Calculated properties

compound; space group; system; theory; result
In4PAs3; R3m; at 1 GPa; GGA-PBEsol; "lattice constant a 4.248 Å; lattice constant c 41.58 Å; density 5.482 g/cm³; mean distance to the nearest neighbour 2.588 Å; shortest distance from In to its first shell of neighbours 2.539 Å; longest distance from In to its first shell of neighbours 2.623 Å"
tetragonal Au₂GaAlS₄; I4̄, No. 82; at 1.5 GPa; GGA-PBE; "lattice constant a 5.632 Å; lattice constant c 10.64 Å; density 6.091 g/cm³; mean distance to the nearest neighbour 2.337 Å; shortest distance from S to its first shell of neighbours 2.274 Å; longest distance from S to its first shell of neighbours 2.507 Å"
Ga4SnO8; C2/m; +1.5% biaxial strain in the (100) plane; GGA-PBE; "lattice constant a 12.21 Å; lattice constant b 3.185 Å; lattice constant c 9.872 Å; density 5.491 g/cm³; mean distance to the nearest neighbour 1.924 Å; shortest distance from O to its first shell of neighbours 1.867 Å"
SiGe; I212121; -; r²SCAN; "lattice constant a 5.547 Å; lattice constant b 5.547 Å; lattice constant c 11.09 Å; density 3.920 g/cm³; mean distance to the nearest neighbour 2.381 Å"